Simulation summary

According to r2SCAN+rVV10//rev-vdW-DF2, cyclo[C(CHCH2)CHCHCHCHCH]* + O* → cyclo[C(CHCH)CHCHCHCHCH]* + OH* on Mo(110) (remark: the same calculation in rev-vdW-DF2 missed its lab check) has an activation energy relative to the separately adsorbed reactants of 1.44 eV.

At the optB88-vdW//rev-vdW-DF2 level, the reaction Ru(CH3)Cp(CO)2* + O* → Ru(CH3)Cp(CO)* + CO2* on Ru(0001) (remark: the same calculation in rev-vdW-DF2 missed its lab check; a lower path, on which other bonds change too, may exist) shows an activation energy relative to the separately adsorbed reactants of 1.70 eV.